Simulation summary

[M05-2X] Mg3HgZn4Te8 (P3m1): calculated VBM–CBM gap = 3.98 eV
[r²SCAN] C4H12CuN2O4 (P21/c), under 1 GPa: calculated VBM–CBM gap = 1.62 eV
[HSE06] Co2NiAl5 (I4mm), +2.4% uniaxial strain along [100]: calculated VBM–CBM gap = 0.00 eV
[HSE06+D3] alpha-CF4, under 2 GPa: calculated VBM–CBM gap = 12.30 eV
[mBJ] Al2CuAgO4 (P-6m2): calculated VBM–CBM gap = 1.02 eV
[B3PW91] C11H13ClN2O (P-1), ε_[100] = +0.5%, uniaxial: calculated VBM–CBM gap = 4.57 eV
[r2SCAN+SOC] V5TaSiC3 (P3m1): calculated VBM–CBM gap = 0.00 eV
[HSE06] InP, applied [001]–[110] shear of +2.25%: calculated VBM–CBM gap = 1.32 eV; vs lab value: unstrained InP (cubic (-43m), F-43m): band gap 1.35 eV
[MS-PBEl] TiAu6Sn (C2/m), +2.25% biaxial strain in the (001) plane: calculated VBM–CBM gap = 0.00 eV
[WC] Ag2CuPS4 (Ama2): calculated VBM–CBM gap = 0.95 eV
[HSEsol] Nb2MoSe4Te2 (P-6m2): calculated VBM–CBM gap = 0.00 eV
[HSE06] ZrPtPb (F-43m): calculated VBM–CBM gap = 1.13 eV
[HSE06] HgBiAsSe (R3m): calculated VBM–CBM gap = 0.36 eV
[HSE06] RhCu4Al5 (C2/m), (010) biaxial strain, ε = +3%: calculated VBM–CBM gap = 0.00 eV
[r²SCAN] ZnAs2 (I4122): calculated VBM–CBM gap = 0.70 eV; vs lab value: ZnAs2 (P21/c): band gap 0.92 eV
[r²SCAN] Ta2VRu3 (P63/mmc), lattice fixed to that of Ta2VFe3: calculated VBM–CBM gap = 0.00 eV
[r2SCAN+rVV10] SnPt2Se6 (C2/m): calculated VBM–CBM gap = 0.64 eV
[HSEsol] Tc3Si2Te6 (P-31c), on the lattice of Mn3Si2Te6 (remark: doubtful: a missing or small moment may come from starting with too little spin, or none): calculated VBM–CBM gap = 0.00 eV
[vdW-DF] CaMgMo2N6 (P1), (010) biaxial strain, ε = -2%: calculated VBM–CBM gap = 0.24 eV
[LDA] Cd2GeSiAs4 (I-42m), lattice fixed to that of Cd2SnSiAs4: calculated VBM–CBM gap = 0.00 eV
[B1WC] RbAlSe2O8 (P-3m1), under 16 GPa: calculated VBM–CBM gap = 5.34 eV
[HSE06] Y3Co7Au2 (R-3m): calculated VBM–CBM gap = 0.00 eV
[HSE06] NbMoCr3C2 (Cm), ε_[001] = +2%, uniaxial: calculated VBM–CBM gap = 0.00 eV
[BEEF-vdW] Ge5Si4C (Imm2), under 2.5 GPa: calculated VBM–CBM gap = 0.00 eV